Crystal, System, Method, Remark, Maximum cross-section σ_max of the 1st of 3 O K-edge absorption peaks [Mb], "O K-edge XANES peak height (absolute cross section, 2nd of 3 peaks) [Mb]", O K-edge XANES peak cross-section (peak 3 of 3) [Mb]
underdense amorphous InGaZnO₄ of density 5.24 g/cm³, "O atom (of a hydroxyl; neighbours Ga at 1.94 Å (which has 4 O), Zn at 2.11 Å (4 O), In at 2.24 Å (6 O); H at 0.974 Å; 0.97 Å from the defect) at interstitial H (charge +1; as a hydroxyl; nearest metals Ga at 2.3 Å, Zn at 2.6 Å, In at 2.6 Å, Zn at 3.1 Å and Zn at 3.4 Å), 1 eV broadening, energy scale calibrated to ZnO's measured peak", LAK with a full core hole on r2SCAN geometries, not checked against measurements; a learned potential made the glass, 1.95, 0.71, 0.67